Simulation summary

Q: What does ωB97M-V//ωB97X-D3(BJ) give for gaseous Mo(SiH3O)(acac)2(OH) (acac: acetylacetonate)?
A: The lowest-energy spin multiplicity is 3.

Q: What does r2SCAN on HSE06 geometries give for Al on Ge's site next to interstitial H in alpha-quartz GeO2 (P3121) (charge +1, spin 1/2, about C1 symmetry, nucleus: Ge with 4 O at 1.72 to 1.83 Å, 1.83 Å from the atom with the most spin) (remark: HSE06, which gave the structure, may spread the hole too far)?
A: The C_Q(⁷³Ge) is -42.7 MHz and the net spin within the atom's Voronoi cell is -0.010 electrons.

Q: What does PBE0-D3(BJ)//ωB97X-D3(BJ) give for the gas-phase ion-pair formation e⁻ + Ir(NMe2)3 → Ir(NMe2)2⁻ + NMe2⁺ (rearranged) + e⁻ (remark: not checked against measurements)?
A: The thermodynamic threshold (T = 0 K) is 7.83 eV.

Task: estimate the DFT-PBEsol result for Zn0.67Mg0.33O in the NaCl (B1) structure with 4.17% titanium on the metal sites and compensating metal vacancies on 4.17% of them (stress-free, one quasi-random Zn28Mg16Ti2O48 cell) (remark: the same calculation in HSE06 missed its lab check).
Answer: calculated band-gap energy (counting any defect levels) 1.83 eV